Calculated properties

crystal  symmetry  case  theory  median heat-carrier speed in the most thermally conductive direction [km/s]  median relaxation time of heat-carrying phonons along the highest-κ direction [ps]
BaCaMg2Si2  P-3m1  at 300 K  r²SCAN  2.2  3.9